Simulation summary

[DFT (r2SCAN)] Mg2ZnS3 (Cc): shear modulus = 25 GPa, Young's modulus = 66 GPa
[DFT (r2SCAN)] ScNiRu (Imma): shear modulus = 67 GPa, Young's modulus = 178 GPa
[r2SCAN+U] Ruddlesden-Popper La2CoO4 (I4/mmm): shear modulus = 72 GPa, Young's modulus = 186 GPa
[DFT (r2SCAN)] h-ZrRuP (P-62m): shear modulus = 96 GPa, Young's modulus = 251 GPa
[r2SCAN+rVV10] ordered Mg0.25Cd0.75Te (Amm2): shear modulus = 13 GPa, Young's modulus = 36 GPa
[DFT (r2SCAN)] CuAl7Ru8O32 (P-1): shear modulus = 109 GPa, Young's modulus = 283 GPa
[DFT (r2SCAN)] Nb2Mn3Co (P63/mmc): shear modulus = 95 GPa, Young's modulus = 235 GPa
[DFT (r2SCAN)] Sc4AsSe2 (Cmcm): shear modulus = 37 GPa, Young's modulus = 96 GPa
[DFT (r2SCAN)] Ti2Cr2C3 (R-3m): shear modulus = 83 GPa, Young's modulus = 212 GPa
[DFT (r2SCAN)] Sc2NS (R-3m): shear modulus = 105 GPa, Young's modulus = 255 GPa
[r2SCAN+rVV10] ordered Ba1.5Ca0.5Ge (Ibam): shear modulus = 14 GPa, Young's modulus = 34 GPa